Computed values

With PBEsol+DMFT at 600 K with a fixed double counting, we obtain for VTi2In2S6 in P-31m, no. 162 (double counting: fixed, bands: pbesol, kelvin: 600) a smaller of the magnetic-ion shares of the valence and conduction band edge states in DMFT, taken as 0 when no gap exists or a wide band sets it of 0.00 %.
With r2SCAN+U+rVV10, we obtain for MoVF8 in P-1, no. 2 a ΔHf of -2.84 eV per atom.
Calculations on FeBi in P4/nmm with r2SCAN+rVV10 yield a maximum on-site magnetic moment of 2.75 μ_B, a μ0M of 0.00 T, an abs(P(EF)) of 0.00 % and an energy of the lowest non-ferromagnetic order relative to the ferromagnetic state of -13 meV per magnetic atom.
Calculations on PtCo2Nb in I4/mmm, no. 139 (double counting: fixed, kelvin: 600) with r2SCAN+DMFT at 600 K with a fixed double counting yield a smaller of the magnetic-ion shares of the valence and conduction band edge states in DMFT, taken as 0 when no gap exists or a wide band sets it of 0.00 %.
Calculations on Hg2Mn4Sr2BaAs4 in I4/mmm, no. 139 with DFT (r2SCAN) yield a shear modulus of 22 GPa and an E of 57 GPa.
With r2SCAN+rVV10, we obtain for Hf2O3(CO2)3(CO3) in P21/c a cell volume per atom of 12.7 Å³/atom.
With r2SCAN+rVV10, we obtain for TiC2O6 in Pa-3, no. 205 a cell volume per atom of 11.6 Å³/atom.
Calculations on SnZnP2 in Pna21, no. 33 with DFT (r2SCAN) yield a cell volume per atom of 22.6 Å³/atom.